r2SCAN predicts that an In vacancy in the interfacial region between Al₂O₃ and the As-terminated In₀.₅Ga₀.₅As(001) substrate (8.4 Å into the In₀.₅Ga₀.₅As from interface 2, lower As-terminated (001) In₀.₅Ga₀.₅As surface against Al₂O₃, 4 As nearest neighbours) (remark: one site in one model; one charge is only metastable; the defect moves or rebonds away from this site; a broken-symmetry spin state; the same calculation in HSE06 missed its lab check) has a 0/-1 CTL relative to the In₀.₅Ga₀.₅As VBM of -0.14 eV.